{"compound": "CClN", "space_group": "R3m", "method": "PET-MAD-S 1.6+D3(BJ) (machine-learned potential)", "G_Hill [GPa]": 4.32, "aggregate Young's modulus Y (VRH) [GPa]": 11.43, "stiffness matrix element C11 [GPa]": 12.98, "stiffness matrix element C12 [GPa]": 6.20, "stiffness matrix element C13 [GPa]": 1.45, "stiffness matrix element C33 [GPa]": 71.66}
{"compound": "monoclinic TlHCl2", "space_group": "P2_1/m", "method": "rev-vdW-DF2", "G_Hill [GPa]": 3.57, "aggregate Young's modulus Y (VRH) [GPa]": 9.36, "Poisson's ratio (Voigt–Reuss–Hill average)": 0.312}
{"compound": "monoclinic BaCaCu4O6", "space_group": "P2_1/m", "method": "r2SCAN", "G_Hill [GPa]": 24.59, "aggregate Young's modulus Y (VRH) [GPa]": 64.59, "Poisson's ratio (Voigt–Reuss–Hill average)": 0.313, "polycrystalline longitudinal sound velocity [km s⁻¹]": 4.173, "shear sound speed (polycrystalline) [km s⁻¹]": 2.177}
{"compound": "rhombohedral GaAl6N4As3", "space_group": "R3m", "method": "PET-MAD-S 1.6 (machine-learned potential)", "G_Hill [GPa]": 57.13, "aggregate Young's modulus Y (VRH) [GPa]": 147.0, "stiffness matrix element C11 [GPa]": 181.5, "stiffness matrix element C12 [GPa]": 58.81, "stiffness matrix element C13 [GPa]": 76.22, "stiffness matrix element C33 [GPa]": 271.1}